Simulation summary

Within vdW-DF2, TiSi3C4 in #156 is found to have an electron band mass of 0.83 m₀.

Within r2SCAN+rVV10, GaBP2 in #115 is found to have an electron band mass of 0.26 m₀.

Within r2SCAN, AlBaBO3F2 in #190 (+1.5% strain along the [0001] axis, no transverse cell relaxation) is found to have an electron band mass of 0.46 m₀.

Within r2SCAN, Al2CTe in #160 is found to have an electron band mass of 0.31 m₀.

Within PBE+D3(BJ), InB5N3Sb3 in #5 is found to have an electron band mass of 0.46 m₀.

Within PBEsol, Sn2S3Se in #44 is found to have an electron band mass of 0.37 m₀.

Ge2Bi2Te5 in #8 (ε_biax = +1% in the (100) plane) was studied in PBE, where its electron band mass equals 0.17 m₀.

CaHf2O5 in Cmcm (-1.5% biaxial strain in the (001) plane) was studied in r2SCAN, where its electron band mass equals 0.50 m₀.

SnTiBa2O6 in #38 (+1% [001] uniaxial strain) was studied in PBE, where its electron band mass equals 0.45 m₀.

Within PBE+D3(BJ), WTiLi2F12 in #166 (remark: doubtful) is found to have an electron band mass of 7.78 m₀.

Within PBEsol, NbPb2ScO6 in #38 (ε_biax = -1.5% in the (001) plane) (remark: doubtful) is found to have an electron band mass of 0.99 m₀.

AlScInN3 in #156 was studied in r2SCAN, where its electron band mass equals 0.28 m₀.

α-TiNBr in #59 (ε_biax = +1.5% in the (001) plane) was studied in WC (remark: doubtful), where its electron band mass equals 0.24 m₀.

CdZnNb2S7 in C2 was studied in optB88-vdW (remark: doubtful), where its electron band mass equals 1.29 m₀.

Within rev-vdW-DF2, PbSnO2 in P4mm (+0.5% uniaxial strain along [110]) is found to have an electron band mass of 0.29 m₀.

Within PBE, Zn2CdMg3O6 in #8 (under biaxial strain of +2% in the (001) plane, other dimensions fixed) is found to have an electron band mass of 0.24 m₀.

Within rev-vdW-DF2, Cd3Br4Cl2 in P-1 (-3.6% biaxial strain in the (100) plane, other dimensions held) is found to have an electron band mass of 0.27 m₀.

Zr2HfO6 in P-3m1 (at 2.5 GPa) was studied in AM05, where its electron band mass equals 0.85 m₀.

Within PBEsol+D3, BrF3 in Cmc21 (+1% uniaxial strain along [001]) is found to have an electron band mass of 1.55 m₀.

A sheet of Sb2Se2Te (biaxial in-plane strain ε = +1.6%) was studied in LDA, where its electron band mass equals 0.10 m₀.

Within LDA, MoWSeTe3 in #156 (ε_biax = +0.5% in the (0001) plane) is found to have an electron band mass of 0.81 m₀.

TiZrBa2O6 in #123 (ε_biax = +2% in the (110) plane) was studied in PBEsol, where its electron band mass equals 0.63 m₀.

Within PBE+D3(BJ), SnGe5N8 in #166 is found to have an electron band mass of 0.18 m₀.

Within PBEsol, β-CrPO4 in Cmcm (+3% biaxial strain in the (001) plane) (remark: not the ground state) is found to have an electron band mass of 1.13 m₀.